HSE06 hybrid DFT run on α-quartz SiO2 (space group P3221), C_Si defect finished: transition level ε(+/0) measured from the VBM = 0.80 eV, donor ionization energy (+/0) = 6.98 eV
r²SCAN with HSE06 band edges run on wolframite-type ScTaO4 (space group P2/c), Cl on O's site, site 4g at 0.24 0.12 0.59 (remark: further charges may be stable) finished: zero-phonon transition energy for hole capture by the q = 0 defect = 4.63 eV, dFC (hole capture, initial charge state 0) = 1.06 eV, avg. phonon energy (h⁺ capture at q = 0) = 70 meV, S (Huang–Rhys, lower bound) for h⁺ capture at q = 0 = 15.1, classical energy barrier for hole capture by multiphonon emission at charge 0 = 2.99 eV, Eem (radiative h⁺ capture, initial charge 0) = 3.56 eV